Simulation summary

crystal  symmetry  system  functional  remark  result
TaN  P-62m  dissolved Pd, rich limits set by the pure elements or spontaneous vacancies, ignoring other compounds  optB86b-vdW on r2SCAN geometries  the same calculation in r2SCAN missed its lab check; may not be converged with the cell's size; this route is in doubt  Q (V_Ta mechanism, equilibrium, Ta-rich, from the most stable site) 6.51 eV; equilibrium E<sub>a</sub> for Ta-vacancy-assisted diffusion from the ground-state site, N-rich 3.83 eV
Ta<sub>2</sub>C  P-3m1  Ti solute, chemical-potential range limited by precipitation of the pure elements or by vacancies forming spontaneously, without other compounds as competing phases  PBEsol on r2SCAN geometries  the same calculation in r2SCAN missed its lab check  Q (V_Ta mechanism, equilibrium, Ta-rich, from the most stable site) 8.90 eV; equilibrium E<sub>a</sub> for Ta-vacancy-assisted diffusion from the ground-state site, C-rich 7.90 eV